Calculated properties

Crystal & Space group & System & Method & Density of states within about 0.2 eV of the Fermi energy [states/eV per atom] \\
\hline
tetragonal V$_8$Rh & I4/mmm & +2.4% uniaxial strain along [001] & r2SCAN+SOC & 1.073 \\